Computed values

[GGA-PBEsol] KNaMgTe2 in I-4m2: enthalpy of formation = -0.89 eV per atom
[DFT-LDA] Sr₂ZnS₂F₂ in P4̄m2: minimum optical phonon frequency ω_min at the Γ point (imaginary modes negative) = 99.59 1/cm
[HSE06+D3(BJ)] MgVI₄ in R3̄m (remark: doubtful: the k-points may have missed a band edge, or a crossing of bands): calculated band gap Eg = 3.48 eV
[r²SCAN] InAl₃PSb₃ in R3m, -2% axial strain in the [112̄0] direction: strain energy = 3.194 meV atom⁻¹, stress along the uniaxial loading direction (positive for tension) = -1.813 GPa
[GGA-PBEsol] Sr₂RuHgO₆ in C2/m, in the Sr₂RuZnO₆ lattice: magnetization M = 0.20 μ_B/atom
[GW (G₀W₀@HSE06)] NaNbF6 in Fm-3m, on the lattice of InNbF6: calculated Eg (direct) = 11.43 eV
[LC-ωPBE] AlBP₂ in P3m1: cell volume per atom = 15.4 Å^3/atom
[PET-MAD-S 1.6 (machine-learned potential)] ZrGe₂O₆ in P3̄1m: shear modulus (VRH average) = 119.1 GPa, Young's modulus (Voigt–Reuss–Hill average) = 303.2 GPa, elastic modulus C11 = 407.2 GPa, elastic modulus C12 = 168.9 GPa, elastic modulus C13 = 143.5 GPa, elastic modulus C33 = 306.5 GPa
[rVV10] Ba₂Li₂CoO₂Se₂ in I4/mmm: density of states within about 0.2 eV of the Fermi energy = 0.305 states/eV per atom, spin polarization near EF = -77.57 %, largest on-site spin moment = 1.913 μB
[HSE] YPt₃P in P4mm: minimum optical phonon frequency ω_min at the Γ point (imaginary modes negative) = 76.48 1/cm
[HSE] GaO in I4/mmm (remark: doubtful: it includes the strain energy of another functional's geometry): enthalpy of formation = -1.62 eV per atom
[GGA-PBEsol] ScAlPAs in R3m: minimum optical phonon frequency ω_min at the Γ point (imaginary modes negative) = 19.13 1/cm, one-third of the trace of the high-frequency dielectric tensor = 9.378, isotropically averaged refractive index n(λ → ∞) = 3.062
[LAK] rock-salt BaTe in Fm3̄m, +3% (110) biaxial strain (remark: without LO-TO splitting): ω_max(Γ) = 90 1/cm
[GGA-PBEsol] SrLu₂S₄ in Fd3̄m (remark: without LO-TO splitting): ω_max(Γ) = 329 1/cm
[r²SCAN] Ba₂Ca₂As₂O in I4/mmm: cell volume per atom = 27.0 Å^3/atom
[MACE-MPA-0 (machine-learned potential)] Na₃Au₂Br in P4/mmm: shear modulus (VRH average) = 11.38 GPa, Young's modulus (Voigt–Reuss–Hill average) = 29.36 GPa, elastic modulus C11 = 39.06 GPa, elastic modulus C12 = 11.37 GPa, elastic modulus C13 = 14.98 GPa, elastic modulus C33 = 52.01 GPa
[r²SCAN] BaIn₂Ga₂ in I4/mmm, pressure: 2 GPa: cell volume per atom = 24.9 Å^3/atom
[DFT-LDA] NbTa₂MoB₄ in Amm2: density of states within about 0.2 eV of the Fermi energy = 0.306 states/eV per atom
[PET-OMat-S (machine-learned potential)] Dy₄Pt₄BiSb₃ in P4̄3m: shear modulus (VRH average) = 49.92 GPa, Young's modulus (Voigt–Reuss–Hill average) = 128.3 GPa, highest Γ-point phonon frequency of the simulation cell = 162.4 1/cm, ΔH_mix relative to DyPtSb (F4̄3m) and DyPtBi (F4̄3m) = 2.043 meV atom⁻¹, Poisson's ratio (Hill) = 0.285, polycrystalline P-wave velocity = 3.823 km s⁻¹
[HISS] AlGe₂Sb in I4̄2d, in the GaGe₂Sb lattice: calculated band gap Eg = 1.06 eV
[HSE] In4AsSb3 in Pmm2: calculated band gap Eg = 0.21 eV
[HSE] Sn₂Ge₃S₂Se₃ in R3m, pressure: 2 GPa: calculated band gap Eg = 0.21 eV
[GGA-PBEsol] ScBiS2 in C2/c, -2.4% uniaxial strain along [010]: density of states within about 0.2 eV of the Fermi energy = 0.132 states/eV per atom, stress along the uniaxial loading direction (positive for tension) = -1.761 GPa
[HSE] Mg₃Hf₃Ir₃InGa₂ in Imm2: highest Γ-point phonon frequency of the simulation cell = 331.9 1/cm, ΔH_mix relative to MgHfIrIn (F4̄3m) and MgHfIrGa (F4̄3m) = 4.101 meV atom⁻¹